Calculated properties

Q: What does rev-vdW-DF2 give for the decomposition of surface-bound SiH$_2$F$_2$ to surface-bound SiH$_2$F and fluorine adatom on Mo(111) (remark: this method missed its lab check; it probably has a faster way to split)?
A: The activation barrier from the adsorbed reactant is 0.13 eV and the energy of the transition state relative to the gas-phase reactant is -1.32 eV.

Q: What does rev-vdW-DF2 give for H abstraction from N$_2$H$_4$* forming NH$_2$NH* and H* on Ru(0001) functionalized with 2.5 acac per nm² (1.59 nm² cell, acac: acetylacetonate) (remark: this method missed its lab check on clean surfaces' barriers; the barrier may be too high, as the path starts above the reactants' lowest state)?
A: The activation barrier from the adsorbed reactant is 1.20 eV and the reverse activation barrier from the separately adsorbed products is 0.85 eV.

Q: What does r2SCAN+rVV10//rev-vdW-DF2 give for the reaction CCHC* → CHC* + C* on Rh(111) precovered with 13.9 O per nm² (1.01 nm² cell) (remark: the same calculation in rev-vdW-DF2 missed its lab check on clean surfaces' barriers; the surface itself rearranges; the layer rearranges into a higher form than its reference, and a lower one may exist; an adsorbed state may be short-lived; the saddle has no imaginary mode on a rigid slab; the barrier may be too low, as DFT didn't follow the whole path; the slab's lower magnetic state isn't used)?
A: The activation barrier from the adsorbed reactant is 2.46 eV.